## strontium bismuth oxide (Sr<sub>2</sub>BiO<sub>4</sub>) (#55)
r²SCAN, from the optical spectrum results
plasma frequency ω<sub>p</sub> of the free electrons: 1.74 eV

## CaGaGe (P63/mmc), wavelength: 555, thickness: 200
PBEsol, from the optical spectrum results
plasma frequency ω<sub>p</sub> of the free electrons: 2.35 eV

## calcium nickel ruthenium boride (CaNiRuB<sub>2</sub>) (#119)
r²SCAN, from the optical spectrum results
plasma frequency ω<sub>p</sub> of the free electrons: 2.03 eV

## Mg8Pb (I4/mmm)
r²SCAN, from the optical spectrum results
plasma frequency ω<sub>p</sub> of the free electrons: 6.48 eV

## tantalum niobium carbide (Ta<sub>5</sub>NbC<sub>6</sub>) (#12)
r²SCAN, from the optical spectrum results
plasma frequency ω<sub>p</sub> of the free electrons: 7.26 eV

## titanium manganese antimonide (Ti<sub>5</sub>MnSb<sub>2</sub>) (#140)
r²SCAN, from the optical spectrum results
plasma frequency ω<sub>p</sub> of the free electrons: 2.67 eV

## SmZrSn intermetallic (#129)
r²SCAN, from the optical spectrum results
plasma frequency ω<sub>p</sub> of the free electrons: 1.85 eV

## Ba<sub>4</sub>Sn<sub>9</sub>Bi<sub>3</sub> intermetallic (#194)
r²SCAN+rVV10, from the optical spectrum results
plasma frequency ω<sub>p</sub> of the free electrons: 3.43 eV

## Fe13Pb2 (P-1)
r²SCAN, from the optical spectrum results
plasma frequency ω<sub>p</sub> of the free electrons: 4.30 eV

## Sc<sub>4</sub>PSe<sub>3</sub> (#65), wavelength: 633, thickness: 10
PBEsol, from the optical spectrum results
plasma frequency ω<sub>p</sub> of the free electrons: 3.92 eV

## rock-salt zirconium monoarsenide
r²SCAN, from the optical spectrum results
plasma frequency ω<sub>p</sub> of the free electrons: 6.13 eV

## Ti<sub>5</sub>Mo<sub>3</sub> intermetallic (#25)
r²SCAN, from the optical spectrum results
plasma frequency ω<sub>p</sub> of the free electrons: 4.47 eV